DFT results

Sc₂Rh₅CuB₂ in P4/mbm, substitutional Ga impurity at the B site, on 1 of 8 sublattice sites; MS-B86bl; mean density of states in a window of roughly ±0.4 eV centred on EF: 0.496 states/eV per atom
La₂PtAl₃ in R3̄m, neutral La-site vacancy, supercell of 24 atoms; r2SCAN; mean density of states in a window of roughly ±0.4 eV centred on EF: 0.563 states/eV per atom
La5InTe4 in I4/m, P substituting for Te, 1 in 16; PBEsol; mean density of states in a window of roughly ±0.4 eV centred on EF: 0.541 states/eV per atom
HfTiTe4 in P2/m, Ta substituting for Hf, 1 in 4; SG4; mean density of states in a window of roughly ±0.4 eV centred on EF: 0.515 states/eV per atom